Computed values

* CdTe (F-43m), shear displacement of 1/2[1-10] across the (111) slip plane, on the shuffle plane, hole density n_h = 10×10²⁰ /cm³ (free carriers): r²SCAN (remark: not checked against measurements) unstable stacking fault energy (relaxed only along the normal) 449 mJ/m², fraction of the slip at the energy's maximum (relaxed only along the normal) 0.5, greatest restoring stress (relaxed only along the normal) 3.34 GPa
* InP (F-43m), slip by 1/6[11-2] on (111), in the glide set, with 10×10²⁰ free holes per cm³: r²SCAN (remark: not checked against measurements) unstable stacking fault energy (relaxed only along the normal) 925 mJ/m², fraction of the slip at the energy's maximum (relaxed only along the normal) 0.5, greatest restoring stress (relaxed only along the normal) 12.70 GPa, fault energy after the whole slip (relaxed only along the normal) 18.4 mJ/m²